According to HSE06 on r2SCAN geometries, an In atom (neighbours O at 2.09, 2.11, 2.12, 2.17 and 2.22 Å; nearest metal In at 3.11 Å; 2.29 Å from the defect) at an O vacancy (charge +1; the missing O was bonded to 2 In and 1 Ga; nearest metals Ga at 1.8 Å, In at 2.3 Å, In at 2.4 Å, Ga at 3.2 Å and In at 3.4 Å) in low-density amorphous InGaZnO4 (5.24 g/cm³) (remark: not checked against measurements; a learned potential made the glass; this method's Ga and In couplings were 30 to 70% too small in two measured radicals; the isotropic part lacks core polarization; this form is never the stable one in HSE06) has an isotropic ¹¹⁵In hyperfine coupling of 114 MHz, a principal ¹¹⁵In hyperfine value (smallest in size) of 106 MHz, a principal ¹¹⁵In hyperfine value (middle in size) of 106 MHz and a principal ¹¹⁵In hyperfine value (largest in size) of 129 MHz.